Computed values

Ta2O5 in Cmmm, +2% uniaxial strain along [010]; PBE; lattice constant a: 3.823 Å; lattice constant b: 13.40 Å; lattice constant c: 3.885 Å; density: 7.371 g/cm³; mean distance to the nearest neighbour: 1.951 Å; shortest distance from Ta to its first shell of neighbours: 1.926 Å [measured: unstrained Ta2O5 (phase not stated): density 8.2 g/cm³ (printed as specific gravity)]
ordered Ge1.5Si1.5N4 in #174, (0001)-plane biaxial strain: +1.6%; PBEsol (remark: doubtful); hole mass (harmonic mean over directions): 2.402 m_e